{"formula": "trigonal KCu₃Cd(CN)₆", "sg": "P312", "xc": "r²SCAN", "ΔHf [eV/atom]": 0.2}
{"formula": "hexagonal Ta₅Ge₃C", "sg": "P6₃/mcm", "xc": "r²SCAN", "ΔHf [eV/atom]": -0.5}
{"formula": "tetragonal Rh-Pt compound Rh₃Pt", "sg": "I4/mmm", "xc": "r²SCAN", "ΔHf [eV/atom]": 0.0}
{"formula": "orthorhombic potassium lithium vanadium selenide K₂LiVSe₄", "sg": "Fddd", "xc": "GGA-PBE", "ΔHf [eV/atom]": -1.1}
{"formula": "monoclinic ZnS₂O₇", "sg": "P2₁/c", "case": "no spin", "xc": "r²SCAN", "ΔHf [eV/atom]": -1.4}
{"formula": "orthorhombic YHfO₂N", "sg": "Pna2₁", "xc": "r²SCAN", "ΔHf [eV/atom]": -3.1}
{"formula": "tetragonal rhenium aluminum germanide ReAlGe", "sg": "P4/nmm", "xc": "r²SCAN", "ΔHf [eV/atom]": -0.2}
{"formula": "orthorhombic barium tin sulfide BaSnS₃", "sg": "Pnma", "xc": "HSEsol", "ΔHf [eV/atom]": -1.3}
{"formula": "tetragonal scandium magnesium hydride Sc₃MgH₄", "sg": "P4/mmm", "xc": "GGA-PBE", "ΔHf [eV/atom]": -0.5}
{"formula": "orthorhombic sodium silver chromium oxide NaAgCrO₄", "sg": "Cmcm", "xc": "r2SCAN+rVV10", "ΔHf [eV/atom]": -1.6}
{"formula": "Rb2NaGdF6", "sg": "I4/m", "xc": "r²SCAN", "ΔHf [eV/atom]": -3.5}
{"formula": "triclinic MoS₂Cl₃", "sg": "P1̄", "xc": "r2SCAN+U+rVV10", "ΔHf [eV/atom]": -0.6}